DFT results

## Ba3SrMg4F16(100) surface (Cm)
r2SCAN results
surface energy σ: 0.41 J/m²

## NbTeSe (P3m1)
vdW-DF3-opt2 results
remark: the magnetic order is undecided
maximum atomic magnetic moment μ_max: 0.12 μ_B
saturation magnetization: 0.03 T
abs(P(E_F)): 4 %
ferromagnetic stabilization energy relative to the lowest competing magnetic order: 1 meV per magnetic atom

## Tl2CuBr4 (P4/mmm)
r2SCAN results
bulk modulus K: 15 GPa

## L10 MnPd
r2SCAN results
maximum atomic magnetic moment μ_max: 4.13 μ_B
saturation magnetization: 0.00 T
abs(P(E_F)): 0.00 %
ferromagnetic stabilization energy relative to the lowest competing magnetic order: -160 meV per magnetic atom
measured: MnPd (CuAuI type, P4/mmm): ordered moment 4.4 μB (for Mn, 298 K, neutron diffraction)

## AgCuCdSiS4 (I-4)
r²SCAN's bands fitted to HSE06's (with spin-orbit coupling) results
E_g used (HSE06+SOC): 2.11 eV

## Sr4Nb3O10 (I4/mmm)
r²SCAN, from the optical spectrum results
Drude plasma energy ħω_p: 3.62 eV

## Ag2TcCl6 (R-3), (10-14) surface
r²SCAN+rVV10 results
surface energy σ: 0.28 J/m²

## MgAgIn14 (P4/mmm)
r2SCAN results
relative spread of the superconducting gap over the Fermi surface (r2SCAN, with any SOC correction): 26 %
London magnetic penetration depth of the defect-free crystal (r2SCAN plus any SOC correction): 37 nm
clean-limit coherence length: 223 nm
λ_ep⟨(ħω)²⟩ in r²SCAN, including any correction for spin–orbit coupling: 53 meV²
ω_log (r2SCAN, with any SOC correction): 4.9 meV

## KAu5 (P6/mmm)
r2SCAN results
shear modulus G: 31 GPa
E-modulus: 83 GPa

## LiCdCl3 (Pnma)
HSE06 results
computed smallest direct gap: 4.62 eV

## Hf2ZnC(20-21) surface (P63/mmc)
r2SCAN results
surface energy σ: 1.83 J/m²

## cubic K2Sn2O3
HSEsol results
static dielectric constant: 9.0